Computed values

PBEsol gives ScInN2 [R-3m] a static permittivity of 42.7.